Computed values

formula, space group, theory, remark, "E_mix (ref. Ag3Pb3AuSb and Ag3Pb3AuBi, both Pmm2) [meV/atom]"
orthorhombic Ag6Pb6Au2BiSb, Amm2, PET-OMat-S (machine-learned potential), doubtful: the cell and its end members may not have kept one structure, 1.040